orthorhombic BaS3 (barium trisulfide) (Aea2), uniaxial ε_[010] = +2.4%, ε_⊥ = 0 | DFT-r2SCAN | energy relative to the unstrained structure: 2.518 meV atom⁻¹ | uniaxial stress (tension positive): 1.160 GPa
rhombohedral Na2TiTeO6 (R3), (0001)-plane biaxial strain: -1.6% | DFT-PBEsol | energy relative to the unstrained structure: 5.732 meV atom⁻¹ | direction-averaged in-plane stress σ_ip (positive for tension): -4.662 GPa
monoclinic RbAg2AuS2 (C2/m), +1.6% biaxial strain in (010), no Poisson relaxation | DFT-PBEsol | energy relative to the unstrained structure: 1.251 meV atom⁻¹ | direction-averaged in-plane stress σ_ip (positive for tension): 0.439 GPa
scheelite-type bismuth(III) arsenate, (110)-plane biaxial strain: -1% | DFT (LDA) | energy relative to the unstrained structure: 1.635 meV atom⁻¹ | direction-averaged in-plane stress σ_ip (positive for tension): -2.098 GPa
trigonal Al6PAs2Sb3 (P3m1), +1.5% biaxial strain in (0001), no Poisson relaxation | SCAN+rVV10 | energy relative to the unstrained structure: 5.522 meV atom⁻¹ | direction-averaged in-plane stress σ_ip (positive for tension): 2.287 GPa
Mg5ZnTe6 (P-31m), +1% uniaxial strain along [0001] | DFT-r2SCAN | energy relative to the unstrained structure: 0.714 meV atom⁻¹ | uniaxial stress (tension positive): 0.881 GPa
orthorhombic ordered BeHgS0.5Te1.5 (Pmm2), (001)-plane biaxial strain: -3% | optB86b-vdW | energy relative to the unstrained structure: 10.10 meV atom⁻¹ | direction-averaged in-plane stress σ_ip (positive for tension): -2.064 GPa
Pb3O4 (Pbam), +4.5% uniaxial strain along [010] | PET-OMat-S (machine-learned potential) | energy relative to the unstrained structure: 6.439 meV atom⁻¹ | uniaxial stress (tension positive): 2.389 GPa
orthorhombic SnS (tin(II) sulfide) (Cmc2_1), (001)-plane biaxial strain: -4.5% | rev-vdW-DF2 | energy relative to the unstrained structure: 19.84 meV atom⁻¹ | direction-averaged in-plane stress σ_ip (positive for tension): -2.912 GPa
monoclinic ordered PbSnSeTe0.5S0.5 (Cm), uniaxial ε_[010] = +1.6%, ε_⊥ = 0 | PET-OMAD-S (machine-learned potential) | energy relative to the unstrained structure: 1.747 meV atom⁻¹ | uniaxial stress (tension positive): 1.229 GPa
rhombohedral GeBi2Te4 (R-3m), under uniaxial strain of -0.75% in the [1-100] direction | r²SCAN+rVV10 | energy relative to the unstrained structure: 0.342 meV atom⁻¹ | uniaxial stress (tension positive): -0.440 GPa
hexagonal CuF3 (copper(III) fluoride) (P6_322), -3% biaxial strain in (10-10), no Poisson relaxation | DFT-r2SCAN | energy relative to the unstrained structure: 13.89 meV atom⁻¹ | direction-averaged in-plane stress σ_ip (positive for tension): -7.477 GPa
tetragonal Sr3Sc2O6 (I4/mmm), (001)-plane biaxial strain: +1.2% | r²SCAN+rVV10 | energy relative to the unstrained structure: 3.262 meV atom⁻¹ | direction-averaged in-plane stress σ_ip (positive for tension): 2.883 GPa
rhombohedral ordered In0.6Al0.4As0.2Sb0.8 (R3m), (10-10)-plane biaxial strain: +2% | DFT-PBEsol | energy relative to the unstrained structure: 6.554 meV atom⁻¹ | direction-averaged in-plane stress σ_ip (positive for tension): 1.691 GPa
trigonal HfSSe (P3m1), (0001)-plane biaxial strain: -1.5% | r²SCAN+D3(BJ) | energy relative to the unstrained structure: 5.877 meV atom⁻¹ | direction-averaged in-plane stress σ_ip (positive for tension): -2.623 GPa
tetragonal CuInSe2 (copper indium diselenide) (P-4m2), (001)-plane biaxial strain: +1.5% | PET-OMAD-S+D3(BJ) (machine-learned potential) | energy relative to the unstrained structure: 1.772 meV atom⁻¹ | direction-averaged in-plane stress σ_ip (positive for tension): 0.792 GPa